With r2SCAN+rVV10, we obtain for NbMnTlTe₃ [#11] a cell volume per atom of 28.1 Å3/atom.

With DFT (r2SCAN), we obtain for WVNb₂ [#225] an enthalpy of formation of -0.01 eV/atom.

Calculations on CuRhRuTa [#216] with DFT (r2SCAN) yield an imaginary part of the interband dielectric function at 3 eV of 21 and an imaginary part of the interband dielectric function at 5 eV of 10.

With r2SCAN+rVV10, we obtain for Co3PdSe8 [C2/m] a volume-normalised absorption cross-section of a small spherical particle in water over 400–700 nm of 16 μm²/μm³ and a volume-normalised absorption cross-section of a small spherical particle in water over 700–1350 nm of 5.7 μm²/μm³.